Simulation summary

Within GGA-PBEsol, substitutional Sn on the Sb site in CrSbSe3 [Pnma, No. 62] (1 of 8 replaced) is found to have a total spin magnetic moment of the cell of 23 μ_B and a largest on-site spin moment of 2.848 μ_B.
Eu5Pd2(001) [C2/c, No. 15] (3.8 Å thick film) was studied in GGA-PBEsol, where its net magnetization equals 5.12 μ_B/atom.
Within LDA, substitutional Sn on the Sb site in La3Mn2Sb3O14 [R-3m, No. 166] (1 of 6 replaced) is found to have a total spin magnetic moment of the cell of 19 μ_B and a largest on-site spin moment of 4.776 μ_B.
Substitutional Ag on the In site in Ta3In [Pm-3n, No. 223] (1 of 8 replaced) was studied in GGA-PBEsol, where its substitution energy equals 0.53 eV.
Within HSE, Ag2SiS3 [Cmc21, No. 36] is found to have a formation enthalpy of -0.47 eV/atom.
PdAu4Al [Amm2, No. 38] was studied in LDA, where its density of states N(E) averaged over approximately EF ± 0.2 eV equals 0.339 states/eV per atom.
Within r²SCAN, BiAs3Se3O4 [Amm2, No. 38] is found to have a D_calc of 6.427 g/cc, a ⟨dNN⟩ of 2.213 Å, a lattice constant a of 7.998 Å, a b of 3.610 Å, a lattice constant c of 13.15 Å and a Bi–neighbour distance averaged over the 4 closest atoms of 2.315 Å.
Within HISS, an ultrathin sheet of ZrS2 [R-3m, No. 166] (4L) is found to have a CBM effective mass of 0.48 m₀.